Simulation summary

1. C12H17Cl2NO4 [P-1]: r2SCAN+rVV10 field gradient Vzz (N) -2.59 ×10²¹ V/m², field gradient's asymmetry (N) 0.13, quadrupole coupling size (N) 1.28 MHz, highest NQR line (N) 1.00 MHz
2. Cs4PdP2Se8 [P2_1/c]: r2SCAN+rVV10 field gradient Vzz (P) 2.10 ×10²¹ V/m², field gradient's asymmetry (P) 0.85